We ran HSE on the complex formed by gallium-site iron and the nitrogen self-interstitial in wurtzite GaN (charge +1, spin 5/2, about C1 symmetry, nucleus: Ga with 4 N at 1.90 to 2.01 Å, 3.47 Å from the atom with the most spin) (remark: a state with opposed spins is lower; not HSE06's ground state; the isotropic part lacks core polarization) and found that its isotropic ⁶⁹Ga hyperfine coupling a is 20.4 MHz and its axial ⁶⁹Ga hyperfine coupling b (A∥ = a + 2b) is 4.56 MHz.